Compound & Space group & System & Functional & Remark & Isotropic ⁷³Ge hyperfine constant [MHz] & b(⁷³Ge) (hyperfine tensor with A∥ = a + 2b) [MHz] \\
\hline
germanium & - & ($\mathrm{H_{i}}$ + $\mathrm{Si_{Ge}}$) complex, at the measured lattice, charge 0, spin 1/2, about C3v symmetry, nucleus: Ge with 1 H at 1.74 Å and 3 Ge at 2.41 to 2.42 Å, with the most spin & HSE06 & this charge is never the stable one; probably depends on the cell's size; the isotropic part lacks core polarization & -75.6 & -14.0 \\
rutile germanium oxide & P4$_{2}$/mnm & $\mathrm{Rh_{Ge}}$, charge 0, spin 1/2, about D2h symmetry, nucleus: Ge with 6 O at 1.86 to 1.91 Å, 3.45 Å from the atom with the most spin, mean of 4 alike & PBEsol on HSE06 geometries & the isotropic part lacks core polarization & 2.09 & -0.01 \\